At the GGA-PBEsol level, the (001) facet of SnO2 (space group Fd-3m) (11.2 Å slab) shows a calculated E_g (direct) of 1.141 eV. Measurements on bulk SnO2 (rutile, P42/mnm) find a band gap of 3.59 eV.